Calculated properties

DFT-PBEsol gives the (100) surface of Pb3Sn2SeTe4 (I4/mmm) (6.7 Å film) a surface energy per unit area of 0.49 J/m2.
DFT-r2SCAN predicts that SnBa<sub>8</sub>Ge<sub>3</sub>P<sub>8</sub> (P1) has a theoretical E<sub>g</sub> of 0.70 eV.
DFT-PBEsol predicts that ZnHf<sub>4</sub>Mg (P4/mmm) has a single-crystal elastic constant C33 of 93.25 GPa, a single-crystal elastic constant C44 of 81.04 GPa, a Poisson's ratio (Voigt–Reuss–Hill average) of 0.271, a polycrystalline P-wave velocity of 3.728 km s⁻¹, a v<sub>t</sub> (polycrystal) of 2.090 km s⁻¹ and a Debye temperature from elastic constants of 253.0 K.
HSE06+BSE predicts that the (001) surface of pyrite-type GeN2 (Pa-3) (4.7 Å film) has an electron–hole binding energy of the lowest direct excitonic state of 0.917 eV and a lowest optically allowed excitonic transition energy of 1.955 eV.